First-principles data

vdW-DF-C09 gives a neutral Sb vacancy defect (next to 1 Ga and 3 In) in GaIn₂Sb₃ (space group P3m1) (24-atom cell, from the pure elements) (remark: doubtful: it includes the strain energy of another functional's geometry) an E_form of 1.96 eV.
PBE predicts that AlCrMo(110) surface (space group I4mm) (11.0 Å film) (remark: doubtful) has an average DOS within approximately ±0.2 eV of the Fermi level of 0.875 states/eV per atom.
LDA predicts that a neutral native O interstitial in alpha-PbO₂ (space group Pbcn) (24-atom cell, Pb-rich) (remark: doubtful: it includes the strain energy of another functional's geometry) has an E_form of 2.76 eV.
rev-vdW-DF2 gives GeSb₂Se₂Te₂ (space group R3m) a unit-cell parameter a of 4.154 Å and a length of lattice vector c of 39.73 Å.
PBE gives Sn₂CuAu(101̄0) surface (space group P3̄m1) (3.7 Å film) a surface energy σ of 0.51 J/m2.
r²SCAN+D3(BJ) predicts that Mg-site Sb (next to 6 Te) in ordered Cd₀.₂Mg₀.₈Se₀.₂Te₀.₈ (space group R3̄m) (6.25% Sb) has an average DOS within approximately ±0.4 eV of the Fermi level of 0.094 states/eV per atom.
PBEsol predicts that a neutral Si vacancy defect (site 3 of 5) in GeSi₅C₅Sn (space group P3m1) (36-atom cell) has an average DOS within approximately ±0.4 eV of the Fermi level of 0.164 states/eV per atom.
PBEsol gives vanadium-site Ta in FeRu₂V (space group Fm3̄m) (1 in 8) an average DOS within approximately ±0.4 eV of the Fermi level of 0.940 states/eV per atom, a total spin magnetic moment of the cell of 33.61 μ_B and a maximum local spin moment of 2.940 μ_B.
r2SCAN gives Ti2IrNiSi2 (space group P21/m) an enthalpy of formation of -0.95 eV/atom.
As measured, ZrO2 (phase not stated) has a mean surface energy of 0.6 J/m². SevenNet-l3i5+D3(BJ) (machine-learned potential) predicts that polar orthorhombic ZrO₂(100) surface (10.6 Å film) has a surface energy σ of 1.51 J/m2.
PBEsol gives Ga-site Pb (site 1 of 3) in ordered In₀.₂₅Ga₀.₇₅N (space group P3m1) (1 in 12) a unit-cell parameter a of 3.300 Å, a length of lattice vector c of 10.84 Å, a doped-site bond distance d_avg, averaged over the 4 nearest neighbours of 2.207 Å and an atomic volume change ΔΩ/Ω0 of 3.481 %.
WC predicts that ordered Bi₂Te₀.₅Se₀.₅ (space group P3̄m1) (remark: doubtful: it includes the strain energy of another functional's geometry) has an enthalpy of formation of -0.12 eV/atom.